Computed values

GGA-PBEsol gives fluorite TiO2 (#225) a total energy with respect to the Pbcn structure of 237.3 meV atom⁻¹.
GGA-PBEsol gives rutile GeO2 (#136) (relaxed from the Pnnm structure) a total energy with respect to the Pbcn structure of -24.46 meV atom⁻¹.
LDA (VWN) gives In2O3 (#62) (remark: doubtful: it includes the strain energy of another functional's geometry) a total energy with respect to the Pbcn structure of 180.1 meV atom⁻¹.
LDA predicts that m-ZrO2 (remark: doubtful: it includes the strain energy of another functional's geometry) has a total energy with respect to the Pbcn structure of -101.3 meV atom⁻¹.